Simulation summary

Ca3MgSe4 in Pm-3m, #221 was studied in HSE, where its computed band gap equals 2.0 eV.
ordered Zr0.5Ti0.5S2 in P2/m, #10 was studied in HSE12s, where its computed band gap equals 1.1 eV.
Within v2-sregTM, CaRhSn in P4/nmm, #129 is found to have a computed band gap of 0.0 eV.
Na2CdO2 in I4/mmm was studied in HSE, where its computed band gap equals 2.6 eV.
Heusler FeCo2Ge in Fm-3m was studied in LAK, where its computed band gap equals 0.0 eV.
Within evGW0@r2SCAN, ZnGaSbTe in R3m, #160 is found to have a computed band gap of 1.6 eV.
Within OFR2, Na2RuCl6 in R-3, #148 is found to have a computed band gap of 0.0 eV.
Within HISS, IrAl3 in P2/c, #13 (at the lattice parameters of AgAl3) is found to have a computed band gap of 0.0 eV.
Fr2TlInI3Br in Pm, #6 was studied in DD-r2SCANH, where its computed band gap equals 3.8 eV.
ordered Sc0.25Al0.75N in Amm2, #38 was studied in GGA-PBEsol, where its computed band gap equals 2.8 eV.
Within DD-r2SCANH+SOC, ordered Mg0.75Hg0.25S in P-43m, #215 (+3% biaxial strain in (110), no Poisson relaxation) is found to have a computed band gap of 3.4 eV.
Within mTASK, In2GaAlP4 in P-4m2 is found to have a computed band gap of 2.5 eV. In experiments on Al0.25Ga0.25In0.5P (alloy, F-43m), the band gap is 2.25 eV (disordered alloy, at direct-indirect crossover composition).
Within HSE06+D3, oxygen in Cmcm, #63 is found to have a computed band gap of 2.3 eV.
Ba4BiSbO8 in Cmmm, #65 was studied in HSE, where its computed band gap equals 2.7 eV.
Within PBEsol+D3(BJ), Cs2RbTlCl4 in I4/mmm (+2% uniaxial strain along [001]) is found to have a computed band gap of 3.8 eV.
Na2LiTlI4 in Cmmm, #65 was studied in LDA, where its computed band gap equals 2.5 eV.